Y3CuPd3Ga4 (Imm2) was studied in r2SCAN, where its mean nearest-neighbour (NN) distance of copper for a coordination number of 6 equals 2.782 angstrom.
MgCd2CuO4 (Cmmm) was studied in r2SCAN, where its mean nearest-neighbour (NN) distance of copper for a coordination number of 6 equals 2.369 angstrom.